Calculated properties

Calculations on LiBO2 [I-42d] with derived from r2SCAN and from diffusion Monte Carlo on cohesion (with LDA's fixed nodes) yield a cohesive energy per unit volume from diffusion Monte Carlo of 0.833 eV/Å³.